Computed values

formula & case & theory & remark & quadrupole coupling C_Q of ¹¹⁵In [MHz] & field-gradient asymmetry η \\
\hline
amorphous InGaZnO$_{4}$ with a low mass density of 5.24 g cm⁻³ & In atom (bonded to 5 O; to 6 O without the defect; 2.32 Å from the defect) at an O vacancy holding one H (charge +1; as H on metal; the missing O was bonded to 2 In and 1 Ga; nearest metals Ga at 1.8 Å, In at 2.3 Å, In at 2.4 Å, Ga at 3.3 Å and In at 3.4 Å) & r²SCAN & such values missed their lab check, which had only other elements; a learned potential made the glass & -186 & 0.56 \\